compound & system & functional & remark & result \\
\hline
interstitial H at the Si-terminated CoSi$_{2}$(111)/N-terminated WC-type TaN(0001) coincidence interface & A = 0.86 nm² per solute, coincidence lattice of 7:12 surface meshes, azimuthal rotation 10.9°, TaN strained by -2.2% and -2.2% & r2SCAN & this method missed its lab check; an idealized interface, with no sites tried inside the TaN; a lower structure may exist; the clean interface may be only metastable; the conductor would break within itself first; the fracture surfaces are metastable & Rice-Wang change in cleavage work per impurity atom (negative when embrittling), impurity left on the CoSi$_{2}$ side of the cleaved interface -0.54 eV; change in work of separation per unit area, solute on the CoSi$_{2}$ fracture surface -0.10 J m-2 \\
SnH(OH) + H⁻ channel of DEA to gaseous SnH$_{2}$(OH) & - & PBE0-D3(BJ)//ωB97X-D3(BJ) & not checked against measurements & 0 K thermochemical limit for the reaction 0.92 eV \\
SiH$_{3}$I* on mixed Ru/Si-terminated RuSi(110) (CsCl structure) & - & r2SCAN+rVV10//rev-vdW-DF2 & the same calculation in rev-vdW-DF2 missed its lab check; a pose with a barely broken bond is lower; some starts fell apart, so it may be short-lived & adsorption energy, with more negative values meaning stronger binding -1.98 eV; formation energy relative to SiH$_{4}$(g), HI(g) and H$_{2}$(g) -2.67 eV \\
F on O's site in amorphous Ga-Zn oxide (Ga:Zn = 1:5) & at an O site originally bonded to Ga at 1.84 Å, Zn at 1.96 Å, Zn at 2.06 Å, Zn at 2.15 Å & HSE06 (relaxed in HSE06) & a learned potential made the glass; not checked against measurements; one site in one model; the ion has left its site, so it's more like an interstitial near a neutral vacancy & (+/−) charge transition level below the CBM -0.07 eV \\
5-cation-layer unsupported (110) slab of polar Pmn2_1 HfO$_{2}$ & 2 adsorbed H$_{2}$O per face per 47 Å² surface unit cell, indices based on a 3.4 × 5.1 × 3.8 Å unit cell & r2SCAN+rVV10 & not checked against measurements; sensitive to the arrangement of H; the k-mesh can miss a band edge & surface ionization potential on the side where the vacuum level lies higher 6.86 eV; IE (lower-E$_{vac}$ face) 6.83 eV; electron affinity of the surface with the higher vacuum level 2.37 eV; EA (lower-vacuum-level face) 2.34 eV; computed band gap (counting any surface states) 4.5 eV \\
clean Si(111)-2×2 with adatoms & reaction Ge2H6(g) → GeH3* + GeH3* (dissociative adsorption; GeH3 goes to the Si rest atom and GeH3 to the Si adatom) at an adatom and the nearest rest atom (bare Si and bare Si), 1.54 nm² cell & r2SCAN+rVV10 & this method missed its lab check on barriers & E$_{a}$ (relative to the adsorbed state) 0.50 eV; apparent barrier referenced to separated reactants 0.12 eV; barrier for the reverse reaction 2.31 eV; overall energy barrier (largest rise from any state to a later one) 0.50 eV \\
reaction Mo(PhEt)2* → Mo(cyclo[C(CHCH3)CHCHCHCHCH])(PhEt)* + H* on Mo(110) precovered with 0.6 PhEt per nm² & 1.75 nm² cell, PhEt: ethylbenzene & rev-vdW-DF2 & this method missed its lab check on clean surfaces' barriers; any barrier to entering the layer is left out & E$_{TS}$ relative to the gas-phase reactant -1.71 eV \\
fourth transition state in the aqueous cleavage of the Si-N bond of Si(NH2)2F-NHSiH3 (a cluster model of silicon nitride) by acid hydrolysis with H3O⁺ & 6 further explicit waters, etchant at 1 mol/L, associative path; at this point: Si-O forms & ωB97M-V/SMD//B3LYP-D4 & - & Wiberg bond index (WBI) for the Si-N bond to the departing group 0.71; net atomic charge of the silicon centre from intrinsic atomic orbitals 1.82 e; IAO charge on the leaving N -1.20 e; Wiberg bond order (WBO) of the forming silicon–oxygen bond 0.18 \\